First-principles data

Crystal; Space group; Case; Functional; Remark; Result; experiment
YNi₃Si₃; No. 139; copper atom occupying a nickel lattice site (5-fold site), 1 of 12 replaced; HSE06 hybrid DFT; -; substitutional energy 1.2 eV; -
hexagonal close-packed tin; -; (112̄0) slab, 10.1 Å slab; HSE06 hybrid DFT; doubtful: it includes the strain energy of another functional's geometry; γ_surf 0.4 J/m²; Sn (I41/amd): mean surface energy = 0.685 J/m² (in Sn vapour, wire stretching)
HfTe; No. 129; two-dimensional crystal, 1L nanosheet; DFT-LDA; -; formation energy per atom -0.7 eV atom⁻¹; -
CrIrAl2; Fm-3m; (110) surface, 4.2 Å film; BEEF-vdW; -; "electronic density of states near the Fermi level (within about 0.2 eV) 0.597 states/eV per atom; near-EF spin polarization 10.73 %; maximum local spin moment 3.448 μ_B"; -
Rb₆TeSe₅; No. 157; -; r2SCAN meta-GGA; -; average electron effective mass 0.39 m₀; -
Cs₂PbSbH; No. 11; (010) slab, 7.0 Å slab; rMS-RPBEl; -; theoretical direct band gap 1.049 eV; -
CdSnO₂; No. 1; neutral tin vacancy (site 1 of 3), 24 atoms per supercell, pure elements as reference; PBEsol+D3; -; ΔEf 5.9 eV; -
Cs₂CuAuCl₂Br₄; No. 139; -; HSEsol; -; average electron effective mass 0.57 m₀; -
TiMn2Ga5; I4/mmm; (100) surface, 5.7 Å film; vdW-DF-C09; doubtful: it includes the strain energy of another functional's geometry; γ_surf 1.8 J/m²; -
NaHf₂VF₁₁; No. 12; -; DFT (PBEsol); -; maximum local spin moment 2.336 μ_B; -
Cd₄Zn₂Se₅Te; No. 156; antimony atom occupying a selenium lattice site (site 2 of 5), 1 of 15 replaced; vdW-DF-C09; doubtful; "total magnetic moment per cell 0.224 μ_B; maximum local spin moment 0.088 μ_B"; -
Rb₄Au₂O; No. 12; (010) slab, 8.7 Å slab; HSE06 hybrid DFT; -; VBM depth below vacuum 3.2 eV; -
Ag₄Zn₅Al; No. 123; (110) slab, 7.9 Å slab; r2SCAN meta-GGA; -; electronic density of states near the Fermi level (within about 0.2 eV) 0.312 states/eV per atom; -
V₅Al; No. 65; -; MACE-MPA-0 (machine-learned potential); -; formation energy per atom -0.1 eV atom⁻¹; -
ScPtGa; No. 157; cadmium atom occupying a gallium lattice site, 1 of 9 replaced; r2SCAN meta-GGA; -; "unit-cell parameter a 7.230 Å; c-axis lattice parameter 3.482 Å; avg. dopant–NN distance (10 neighbors) 2.960 Å; change in average atomic volume 1.230 %"; -
Zr₅In₃; No. 69; (110) slab, 5.1 Å slab; DFT (PBEsol); -; electronic density of states near the Fermi level (within about 0.2 eV) 1.362 states/eV per atom; -
BeCu₂GeS₄; No. 5; -; DFT (PBEsol); doubtful: it relaxed to a cell whose proportions differ from the given one's by over 8%; theoretical electronic band gap 0.9 eV; -
Sc₅Ru₄In; No. 123; (110) slab, 9.1 Å slab; DFT (PBEsol); -; γ_surf 1.9 J/m²; -
YMn₃Al₄O₁₂; No. 204; -; DFT-LDA; not the ground state; magnetic moment 0.6 μ_B/atom; -
Mn2ZrWO8; Cmmm; (010) surface, 3.5 Å film; DFT (PBEsol); not the ground state; maximum local spin moment 3.292 μ_B; -
Cr₃CN; No. 63; -; SevenNet-0 (machine-learned potential); -; V/N 9 Å³/atom; -
IrPTe; P21/c; -; vdW-DF-C09; doubtful: it includes the strain energy of another functional's geometry; formation energy per atom -0.4 eV atom⁻¹; -
ZrTi₂In₅; No. 139; (100) slab, 4.3 Å slab; HSE06 hybrid DFT; -; electronic density of states near the Fermi level (within about 0.2 eV) 0.988 states/eV per atom; -
FeRhCu₂; No. 119; (100) slab, 7.3 Å slab; r2SCAN meta-GGA; -; γ_surf 2.1 J/m²; -